Simulation summary

r2SCAN predicts that ScPd2Sb [P63/mmc] has a calculated VBM–CBM gap of 0.00 eV.

rVV10 gives C4H10Cl2N10Zn [C2/c] (+2.4% biaxial strain in the (001) plane) a calculated VBM–CBM gap of 4.13 eV.

WC predicts that AuInO2 [P6_3/mmc, #194] has a calculated VBM–CBM gap of 0.00 eV.

LDA predicts that Li2MoTe4 [I-42m, #121] (remark: doubtful: the gap is so narrow that the bands may be crossed or inverted) has a calculated VBM–CBM gap of 0.10 eV.

HSE06 gives TaWNb2Si4As4 [I4mm, #107] a calculated VBM–CBM gap of 0.00 eV.

HSE06 predicts that Ga4GeSb2Te [Cm] has a calculated VBM–CBM gap of 0.29 eV.

WC gives 211 MAX phase Ta2AlC a calculated VBM–CBM gap of 0.00 eV. Experimentally, it has a band gap of 0 eV (211 MAX phase, a metal, no gap).

MN12-SX predicts that CdPb3Se2Te2 [R3m, #160] has a calculated VBM–CBM gap of 1.30 eV.

PBEsol predicts that MoPdSi [Pnma, #62] has a calculated VBM–CBM gap of 0.00 eV.

PBEsol+D3(BJ)+SOC gives GeS [Imma, #74] a calculated VBM–CBM gap of 0.00 eV. In experiments on GeS (orthorhombic, Pnma), the band gap is 1.8 eV.

HSE06 predicts that Hf4InGaN2 [P-6m2, #187] has a calculated VBM–CBM gap of 0.00 eV.

PBEsol+SOC predicts that Ni7Ag2 [P-62m, #189] has a calculated VBM–CBM gap of 0.00 eV.